{"formula": "La7GdO12", "sg": "I212121", "case": "(111) surface, ending in 3 O over 3 O and 3 O, from the bulk band edges", "xc": "r²SCAN", "CBM depth below vacuum [eV]": 1.44}
{"formula": "wurtzite AlN", "sg": "P63mc", "case": "O on N's site next to a vacancy of N", "xc": "HSE06", "total magnetization for charge state q = +2 [μ_B]": 0, "total magnetization for charge state q = +1 [μ_B]": 1, "total magnetization for charge state q = 0 [μ_B]": 0, "total magnetization for charge state q = -1 [μ_B]": 1, "total magnetization for charge state q = -2 [μ_B]": 0}
{"formula": "half-Heusler LaPdBi", "xc": "r2SCAN+rVV10 with HSE06 band edges", "p-type pinning energy E_pin(p) − E_VBM [eV]": -1.14, "EC − EF at the n-type dopability limit [eV]": -0.94}
{"formula": "InGa2N3", "sg": "Cmc21", "case": "tin atom occupying an indium lattice site (SnIn), assuming phase equilibrium with the bulk decomposition products", "xc": "r2SCAN with HSE06 band edges", "ΔEf(q = +1) with the Fermi energy at the VBM [eV]": -1.35, "ΔEf(q = 0) with the Fermi energy at the VBM [eV]": 0.79}
{"formula": "Sc6Se5S(131) surface", "sg": "C2/m", "case": "outermost layer Sc, subsurface Sc4Se5S", "xc": "r²SCAN", "surface energy per unit area [J m-2]": 0.59}
{"formula": "M'-YTaO4", "sg": "P2/c", "case": "(11-1) surface, ending in O over 2 O, from the bulk band edges", "xc": "r²SCAN", "CBM depth below vacuum [eV]": 2.92}
{"formula": "rutile TiO2", "sg": "P42/mnm", "case": "F on O's site next to a vacancy of Ti", "xc": "HSE06", "remark": "sensitive to the host's soft mode; F_O–v_Ti can rearrange into a lower defect", "total magnetization for charge state q = -3 [μ_B]": 0}
{"formula": "MgSiO3 ilmenite(0001) surface", "case": "outermost layer Mg, subsurface 3 O, from the bulk band edges", "xc": "r²SCAN", "ionization potential [eV]": 5.24}
{"formula": "GeO2", "sg": "P3121", "case": "Cu migration by the interstitial mechanism, α-quartz, charge +2, unpaired electrons: 1", "xc": "r²SCAN", "migration energy barrier along the [0 0 1] direction [eV]": 0.19, "upper limit on E_mig for 3D diffusion [eV]": 1.08}
{"formula": "Ni2CuAl3(100) surface", "sg": "P4/mmm", "case": "outermost layer half a plane of Ni2Cu, subsurface 3 Al", "xc": "r²SCAN", "WF [eV]": 4.57}
{"formula": "NdBi2O4I", "sg": "P4/mmm", "case": "oxygen monovacancy (VO), at the defect's most favorable μ limit", "xc": "r2SCAN with HSE06 band edges", "remark": "further charges may be stable", "ΔEf(q = +2) with the Fermi energy at the VBM [eV]": -2.26}
{"formula": "GdPdZn", "sg": "P-62m", "case": "(0001) surface, ending in Gd3Pd over Pd2Zn3", "xc": "r²SCAN", "WF [eV]": 3.24}